Crystal, Case, Functional, Remark, Result
bare Ru(0001), "reaction [C5H6O2]H* + Hf(OtBu)4 → [C5H6O2]Hf(OtBu)3* + tBuOH (Hf(OtBu)4 = tetrakis(tert-butoxo)hafnium) at a full inhibitor layer of acetylacetone (enol) (bound by Hacac → C5H7O2* + ½ H2; 2.5 per nm²), 1.57 nm² cell, gas at 10 Pa", transition-state theory on rev-vdW-DF2//r2SCAN+rVV10, not checked against measurements; with estimated vibrations, log10 of the rate constant of desorption of the gaseous product in s⁻¹ (250 °C) 9.2; log10 of the reaction probability per collision (250 °C) -9.2
clean TiN(100), "tris(cyclopentadienyl)lanthanum adsorbed, lateral cell area 1.16 nm², under 10 Pa of gas", transition-state theory on r2SCAN+rVV10, not checked against measurements, "log10 of the equilibrium fractional coverage by the intact molecule, ignoring reactions (250 °C) -2.8"
OH-terminated amorphous HfO2 (6.7 OH nm⁻²), "tetrakis(dimethylamido)hafnium adsorbed on a full inhibitor layer of benzotriazole (bound by benzotriazole + OH* → C6H4N3* + H2O; 4.2 per nm²), less one molecule per cell,, 1.19 nm² supercell", transition-state theory on rev-vdW-DF2//r2SCAN+rVV10, not checked against measurements; one patch of a glass that a learned potential made; with estimated vibrations, log10 of the rate constant of molecular desorption in s⁻¹ (150 °C) 12.2
clean (111) facet of Cu, "reaction HfCl4 → HfCl3* + Cl* at a full inhibitor layer of pinacolborane (bound by HBpin → BC6H12O2* + ½ H2; 2.7 per nm²), less one molecule per cell,, 1.48 nm² supercell", rev-vdW-DF2//r2SCAN+rVV10, "not checked against measurements; an unconfirmed saddle; the inhibitors move aside, over an unknown barrier", "transition-state energy (relative to the separated reactants) -0.86 eV; activation barrier (from the adsorbed state) 0.23 eV; shift of the transition-state energy by the inhibitor (inhibited less uninhibited surface, each at its best site) -0.23 eV"
OH-terminated amorphous SiO2 (4.1 OH nm⁻²), "reaction O-H* + SiH2I2 → O-SiH2I* + HI at a full inhibitor layer of (dimethylamino)trimethylsilane (bound by SiMe3(NMe2) + H* → SiC3H9* + C2H7N; 2.8 per nm²), less one molecule per cell,, lateral cell area 1.45 nm², under 10 Pa of gas", transition-state theory on optB88-vdW//r2SCAN+rVV10, "not checked against measurements; from a constrained structure, not a true saddle; one patch of a glass that a learned potential made; the slab has a lower form; with estimated vibrations", "log10 of the net rate per site in s⁻¹, ignoring competing reactions (250 °C) -4.2; log10 of the net rate per site in s⁻¹, ignoring competing reactions (400 °C) -3.5; log10 of the net rate per site in s⁻¹, ignoring competing reactions (550 °C) -3.0"
clean (0001) facet of Co, "reaction Co(CO)3(NO) → O* + C3CoNO3*, 0.84 nm² supercell", RPBE//r2SCAN+rVV10, r2SCAN+rVV10 missed its lab check on barriers, activation barrier (from the adsorbed state) 0.84 eV; transition-state energy (relative to the separated reactants) 0.23 eV
clean (110) facet of W, "reaction SiH2(NEt2)2 → SiH(NEt2)2* + H* (SiH2(NEt2)2 = bis(diethylamino)silane) at a full inhibitor layer of butanethiol (bound by BuSH → C4H9S* + ½ H2; 6.1 per nm²), less one molecule per cell,, lateral cell area 1.48 nm², under 10 Pa of gas", transition-state theory on optB88-vdW//r2SCAN+rVV10, "not checked against measurements; from a constrained structure, not a true saddle; the inhibitors move aside, over an unknown barrier; the reference layer relaxed to a lower form; the top may be a constrained point on the way into the layer; with estimated vibrations", Arrhenius activation energy of the reaction from the adsorbed state (250 °C) 3.80 eV; log10 of the rate constant of the reaction from the adsorbed state in s⁻¹ (250 °C) -24.7; log10 of the reaction probability per collision (250 °C) -36.4
OH-terminated amorphous InGaZnO4 (6.9 OH nm⁻²), "reaction O-H* + Ru(EtCp)2 → O-Ru(EtCp)* + EtCpH (Ru(EtCp)2 = bis(ethylcyclopentadienyl)ruthenium) at a full inhibitor layer of aniline (bound by aniline + OH* → C6H6N* + H2O; 4.3 per nm²), 1.16 nm² supercell", rev-vdW-DF2//r2SCAN+rVV10, not checked against measurements; a higher saddle may lie on the way; one patch of a glass that a learned potential made; the slab has a lower form, "transition-state energy (relative to the separated reactants) 3.28 eV; activation barrier (from the adsorbed state) 3.95 eV; shift of the transition-state energy by the inhibitor (inhibited less uninhibited surface, each at its best site) 2.57 eV"